Computed values

When an AgNbO₃/KₓNa₁₋ₓTaO₃ (x = 0.5) heterostructure on a (001) AgNbO₃ substrate is calculated with a dielectric-dependent hybrid + spin-orbit coupling (remark: this method failed a lab check: barrier for electrons), the electron barrier from the first layer into the second is 0.715 eV. We ran HSE06 + spin-orbit coupling on GaSb/In0.125Ga0.875As0.1875Sb0.8125 on GaSb(001) and found that its electron barrier from the first layer into the second is -0.281 eV, its hole barrier from the first layer into the second is 0.046 eV, its calculated first layer's gap is 0.589 eV and its calculated second layer's gap is 0.355 eV.